Simulation summary

CsReSe4 (space group I41/amd, No. 141) by HSE -> calculated min. direct gap 1.182 eV